Compound, Symmetry, Functional, Remark, Formation energy per atom [eV per atom], experimental value
rhombohedral CaZnPH, R-3m, DFT-PBEsol, -, -0.73, -
orthorhombic Li2MgI4, Imma, DFT-HSE06, -, -1.28, -
hexagonal CoCu7, P-6m2, SevenNet-0 (machine-learned potential), -, 0.22, -
trigonal Co3Zn2Ge, P-3m1, RPA@r2SCAN, -, -0.07, -
monoclinic Sc2Zr3Co2, C2/m, DFT-HSE06, -, -0.05, -
15R-zinc sulphide, R3m, LAK, doubtful: it includes the strain energy of another functional's geometry, -1.12, ZnS (phase not stated): formation enthalpy = -48.5 kcal/mol (298 K)
orthorhombic In2LaPt, Cmcm, r2SCAN+SOC, doubtful: it includes the strain energy of another functional's geometry, -0.89, -
orthorhombic Cs2Rb2TeSe, Aem2, DFT-PBEsol, doubtful: it relaxed to a cell whose proportions differ from the given one's by over 8%, -1.03, -